{"compound": "the aqueous oxidation of the Si-Si bond of SiH(SiH3)F-SiH3 (a cluster model of silicon) by peracetic acid", "system": "3 further explicit waters, etchant at 1 mol/L, multistep oxidation", "method": "r2SCAN-D4/SMD//B3LYP-D4", "remark": "this method missed its lab check", "ΔG(separated reactants → reactant complex) at 25 °C [kJ/mol]": 21.5, "free energy of activation from the separated reactants to the first transition state at 25 °C (Si–O bond formation with 2 hydrogen transfers) [kJ/mol]": 30.1, "G(adduct intermediate) − G(separated reactants) at 25 °C [kJ/mol]": 32.6, "Gibbs energy at 25 °C of the 2nd TS (forming bond Si–O, breaking bonds Si–Si and O–O, 2 hydrogen transfers) minus that of the separated reactants [kJ/mol]": 30.4, "relative free energy of the product complex (PC) at 25 °C, with the sum of the isolated reactants set to zero [kJ/mol]": -491.8}
{"compound": "aqueous cleavage of the Si-O bond of Si(CH(CH3)2)(OH)2-OSiH3 (a cluster model of a low-k film or a silane's monolayer) by OH⁻", "system": "3 added explicit waters, c(etchant) = 1 mol/L, along the associative path", "method": "PBE0-D3(BJ)/SMD//B3LYP-D4", "remark": "this method missed its lab check", "ΔG(separated reactants → reactant complex) at 25 °C [kJ/mol]": -11.1, "ΔG of TS1 for Si-O bond formation at 25 °C with respect to the separate reactants [kJ/mol]": 53.3, "G(adduct intermediate) − G(separated reactants) at 25 °C [kJ/mol]": 41.7, "free energy of the second transition state (Si–O bond breaking) relative to the isolated reactants at 25 °C [kJ/mol]": 48.3, "relative free energy of the product complex (PC) at 25 °C, with the sum of the isolated reactants set to zero [kJ/mol]": -8.1}
{"compound": "the aqueous cleavage of the Si-O bond of Si(OH)3-OPO(OH)2 (a cluster model of phosphosilicate glass) by HF with H3O⁺", "system": "3 further explicit waters, etchant at 1 mol/L, its parts already together, associative path", "method": "PBE0-D3(BJ)/SMD//B3LYP-D4", "remark": "this method missed its lab check", "ΔG(separated reactants → reactant complex) at 25 °C [kJ/mol]": -3.9, "free energy of activation from the separated reactants to the first transition state at 25 °C (Si–F bond formation with 2 hydrogen transfers) [kJ/mol]": 29.6, "Gibbs free energy of the first intermediate (adduct) relative to the separated reactants at 25 °C [kJ/mol]": -16.9, "ΔG‡(TS2, H transfer) measured from the separated reactants at 25 °C [kJ/mol]": -7.5, "G(INT2, adduct) − G(separated reactants) at 25 °C [kJ/mol]": -13.0, "TS3 free energy vs. free reactants (Si-O bond rupture, 25 °C) [kJ/mol]": -0.8}
{"compound": "acidic Si–C hydrolysis (cluster: SiF₃-CH₃, model for: low-k SiCOH, etchant: aq. H₃O⁺)", "system": "3 added explicit waters, c(etchant) = 1 mol/L, along the associative path", "method": "DLPNO-CCSD(T)/CBS//B3LYP-D4 plus ωB97M-V/SMD solvation", "remark": "this method missed its lab check; probably too high, as the hydronium must stay beside the bond", "ΔG(separated reactants → reactant complex) at 25 °C [kJ/mol]": 38.8, "Gibbs energy of activation for TS1 measured from the separated reactants (Si-O formation and H transfer, 25 °C) [kJ/mol]": 114.5, "Gibbs free energy of the first intermediate (adduct) relative to the separated reactants at 25 °C [kJ/mol]": 92.7, "G_rel of the second TS (H transfer and Si–O bond formation, 25 °C, zero at the isolated reactants) [kJ/mol]": 133.2, "G(INT2, adduct) − G(separated reactants) at 25 °C [kJ/mol]": 108.1, "free energy of adduct intermediate IM3 with respect to the isolated reactants at 25 °C [kJ/mol]": 69.7}
{"compound": "aqueous Ge-H bond breaking on germanium (GeH(GeH₃)₂-H cluster) with HF as the etching species", "system": "direct reaction in 1 M etchant without forming an adduct, 3 extra explicit solvent waters", "method": "LC-ωPBE-D3(BJ)/SMD//B3LYP-D4", "remark": "this method missed its lab check", "ΔG(separated reactants → reactant complex) at 25 °C [kJ/mol]": 27.1, "free energy barrier measured from the isolated reactants at 25 °C for forming Ge–F and breaking Ge–H with 4 H transfers [kJ/mol]": 147.9, "relative free energy of the product complex (PC) at 25 °C, with the sum of the isolated reactants set to zero [kJ/mol]": 24.0}
{"compound": "the aqueous cleavage of the Si-N bond of Si(NH2)3-NHSi(NH2)3 (a cluster model of silicon nitride) by H3PO4", "system": "3 further explicit waters, etchant at 1 mol/L, associative path", "method": "LC-ωPBE-D3(BJ)/SMD//B3LYP-D4", "remark": "this method missed its lab check", "ΔG(separated reactants → reactant complex) at 25 °C [kJ/mol]": -33.3, "ΔG of TS1 for Si-O bond formation at 25 °C with respect to the separate reactants [kJ/mol]": -11.9, "Gibbs free energy of the first intermediate (adduct) relative to the separated reactants at 25 °C [kJ/mol]": -73.5, "ΔG‡(TS2, H transfer) measured from the separated reactants at 25 °C [kJ/mol]": -47.1, "G(INT2, adduct) − G(separated reactants) at 25 °C [kJ/mol]": -69.1, "TS3 free energy vs. free reactants (Si-N bond rupture, 25 °C) [kJ/mol]": -52.5}
{"compound": "aqueous cleavage of the Si-H bond of Si(OSiH3)3-H (a cluster model of silicon's native oxide) by water", "system": "associative route in pure H₂O, 3 explicit waters in addition to the reactants", "method": "DLPNO-CCSD(T)/CBS//B3LYP-D4 plus ωB97M-V/SMD solvation", "remark": "this method missed its lab check", "ΔG(separated reactants → reactant complex) at 25 °C [kJ/mol]": 31.5, "free energy of activation from the separated reactants to the first transition state at 25 °C (Si–O bond formation with 2 hydrogen transfers) [kJ/mol]": 107.2, "G(adduct intermediate) − G(separated reactants) at 25 °C [kJ/mol]": 91.4, "Gibbs energy change from the separated reactants to transition state 2 (Si–H bond scission accompanied by hydrogen transfer) at 25 °C [kJ/mol]": 124.2, "relative free energy of the product complex (PC) at 25 °C, with the sum of the isolated reactants set to zero [kJ/mol]": -63.3}
{"compound": "aqueous oxidation of the Si-H bond of Si(SiH3)(PH2)(OH)-H (a cluster model of silicon with phosphorus) by peracetic acid", "system": "with 3 extra water molecules treated explicitly, 1 mol L⁻¹ etchant, oxidation via a multistep mechanism", "method": "LC-ωPBE-D3(BJ)/SMD//B3LYP-D4", "remark": "this method missed its lab check", "ΔG(separated reactants → reactant complex) at 25 °C [kJ/mol]": 16.5, "free energy of activation from the separated reactants to the first transition state at 25 °C (Si–O bond formation with 2 hydrogen transfers) [kJ/mol]": 79.3, "G(adduct intermediate) − G(separated reactants) at 25 °C [kJ/mol]": 76.6, "Gibbs free energy change from the separate reactants to transition state 2 (O–H bond formation, Si–H and O–O bond rupture, H transfer) at 25 °C [kJ/mol]": 134.7, "relative free energy of the product complex (PC) at 25 °C, with the sum of the isolated reactants set to zero [kJ/mol]": -427.4}
{"compound": "silicon nitride wet-etch step in which aqueous HF with HCl breaks the Si-N bond of the model cluster SiF₃-NHSiH₃", "system": "3 additional explicit water molecules, 1 M preassociated etchant, associative pathway", "method": "ωB97M-V/SMD//B3LYP-D4", "remark": "this method missed its lab check", "ΔG(separated reactants → reactant complex) at 25 °C [kJ/mol]": 23.7, "ΔG of TS1 for Si-F bond formation at 25 °C with respect to the separate reactants [kJ/mol]": 33.0, "Gibbs free energy of the first intermediate (adduct) relative to the separated reactants at 25 °C [kJ/mol]": 18.6, "G(INT2, adduct) − G(separated reactants) at 25 °C [kJ/mol]": -26.8, "G(TS3) − ΣG(isolated reactants) for Si–O bond making with H transfer at 25 °C [kJ/mol]": -19.7, "free energy of adduct intermediate IM3 with respect to the isolated reactants at 25 °C [kJ/mol]": -49.1}
{"compound": "aqueous cleavage of the Si-O bond of Si(OH)2-O in the ring Si(OH)2O(Si(OH)2O)2 (a cluster model of strained SiO2) by water", "system": "associative route in pure H₂O, 3 explicit waters in addition to the reactants", "method": "PBE0-D3(BJ)/SMD//B3LYP-D4", "remark": "this method missed its lab check", "ΔG(separated reactants → reactant complex) at 25 °C [kJ/mol]": -8.7, "G(adduct intermediate) − G(separated reactants) at 25 °C [kJ/mol]": 67.2, "relative Gibbs energy of TS2 (Si-O cleavage and H transfer, 25 °C, separated reactants = 0) [kJ/mol]": 77.8, "relative free energy of the product complex (PC) at 25 °C, with the sum of the isolated reactants set to zero [kJ/mol]": 1.2}
{"compound": "oxidation of the Si-Si bond in the silicon cluster model Si(OH)₃-SiH₃ by H₂O₂ in aqueous solution", "system": "with 2 extra water molecules treated explicitly, 1 mol L⁻¹ etchant, oxidation via a multistep mechanism", "method": "ωB97M-V/SMD//B3LYP-D4", "remark": "this method missed its lab check", "ΔG(separated reactants → reactant complex) at 25 °C [kJ/mol]": 17.4, "Gibbs free energy of the first intermediate (adduct) relative to the separated reactants at 25 °C [kJ/mol]": 80.1, "G(INT2, adduct) − G(separated reactants) at 25 °C [kJ/mol]": 54.5, "Gibbs energy of the third transition state relative to the separated reactants (Si-O forms, Si-Si breaks, O-O breaks and H transfer, 25 °C) [kJ/mol]": 94.8, "relative free energy of the product complex (PC) at 25 °C, with the sum of the isolated reactants set to zero [kJ/mol]": -537.8}
{"compound": "aqueous-phase Si–O bond scission by HF + H₃O⁺ in the SiO₂ model cluster Si(OH)F₂-OSiH₃", "system": "3 additional explicit water molecules, 1 M preassociated etchant, associative pathway", "method": "LC-ωPBE-D3(BJ)/SMD//B3LYP-D4", "remark": "this method missed its lab check", "ΔG(separated reactants → reactant complex) at 25 °C [kJ/mol]": 29.4, "Gibbs energy of activation for TS1 measured from the separated reactants (Si-F formation and H transfer, 25 °C) [kJ/mol]": 53.3, "Gibbs free energy of the first intermediate (adduct) relative to the separated reactants at 25 °C [kJ/mol]": 29.4, "ΔG‡(TS2, H transfer) measured from the separated reactants at 25 °C [kJ/mol]": 34.4, "G(INT2, adduct) − G(separated reactants) at 25 °C [kJ/mol]": 26.9, "TS3 free energy vs. free reactants (Si-O bond rupture, 25 °C) [kJ/mol]": 42.4}
{"compound": "Si-N bond scission by aqueous H₃PO₄ in Si(NH₂)₂(OH)-N(SiH₃)₂ (a model cluster for Si3N4)", "system": "3 added explicit waters, c(etchant) = 1 mol/L, along the associative path", "method": "LC-ωPBE-D3(BJ)/SMD//B3LYP-D4", "remark": "this method missed its lab check", "ΔG(separated reactants → reactant complex) at 25 °C [kJ/mol]": -6.1, "ΔG of TS1 for Si-O bond formation at 25 °C with respect to the separate reactants [kJ/mol]": -1.2, "Gibbs free energy of the first intermediate (adduct) relative to the separated reactants at 25 °C [kJ/mol]": -29.7, "ΔG‡(TS2, H transfer) measured from the separated reactants at 25 °C [kJ/mol]": -3.1, "G(INT2, adduct) − G(separated reactants) at 25 °C [kJ/mol]": -21.1, "TS3 free energy vs. free reactants (Si-N bond rupture, 25 °C) [kJ/mol]": -11.9}
{"compound": "Si–Ge bond-breaking step for Si(OSiH₃)₃-GeH₃ + HF₂⁻ in aqueous solution (cluster model of the SiGe underlying the native oxide)", "system": "3 added explicit waters, c(etchant) = 1 mol/L, along the associative path", "method": "ωB97M-V/C-PCM//B3LYP-D4", "remark": "this method missed its lab check", "ΔG(separated reactants → reactant complex) at 25 °C [kJ/mol]": 43.2, "ΔG of TS1 for Si-F bond formation at 25 °C with respect to the separate reactants [kJ/mol]": 45.3, "Gibbs free energy of the first intermediate (adduct) relative to the separated reactants at 25 °C [kJ/mol]": 31.6, "free energy of the second transition state (Si–Ge bond breaking) relative to the isolated reactants at 25 °C [kJ/mol]": 63.5, "G(INT2) − G(separated reactants) at 25 °C (bond broken, new group on the center) [kJ/mol]": 25.2, "free energy of the third transition state (2 hydrogen transfers) relative to the isolated reactants at 25 °C [kJ/mol]": 34.8}
{"compound": "rupture of the Si–N linkage upon OH⁻ attack on Si(NH₂)₂(OH)–NH₂ (a molecular model of silicon nitride) in aqueous media", "system": "3 added explicit waters, c(etchant) = 1 mol/L, along the associative path", "method": "PBE0-D3(BJ)/SMD//B3LYP-D4", "remark": "this method missed its lab check", "ΔG(separated reactants → reactant complex) at 25 °C [kJ/mol]": 2.5, "Gibbs energy of activation for TS1 measured from the separated reactants (Si-O formation and H transfer, 25 °C) [kJ/mol]": 66.7, "Gibbs free energy of the first intermediate (adduct) relative to the separated reactants at 25 °C [kJ/mol]": 32.8, "ΔG‡(TS2, H transfer) measured from the separated reactants at 25 °C [kJ/mol]": 38.4, "G(INT2, adduct) − G(separated reactants) at 25 °C [kJ/mol]": 18.2, "TS3 free energy vs. free reactants (Si-N bond rupture, 25 °C) [kJ/mol]": 20.7}
{"compound": "hydrolytic Si–N scission mediated by aqueous H₃PO₄ in a Si(NHSiH₃)₂(NH₂)-NH₂ cluster representing silicon nitride", "system": "3 added explicit waters, c(etchant) = 1 mol/L, along the associative path", "method": "ωB97M-V/SMD//B3LYP-D4", "remark": "this method missed its lab check", "ΔG(separated reactants → reactant complex) at 25 °C [kJ/mol]": -0.3, "ΔG of TS1 for Si-O bond formation at 25 °C with respect to the separate reactants [kJ/mol]": 15.9, "Gibbs free energy of the first intermediate (adduct) relative to the separated reactants at 25 °C [kJ/mol]": -28.2, "Gibbs free energy change from the isolated reactants to the second transition state (involving 2 H transfers) at 25 °C [kJ/mol]": -9.5, "G(INT2, adduct) − G(separated reactants) at 25 °C [kJ/mol]": -52.5, "free-energy change at 25 °C on going from the isolated reactants to the third transition state (formation of the Si-O bond) [kJ/mol]": -17.9}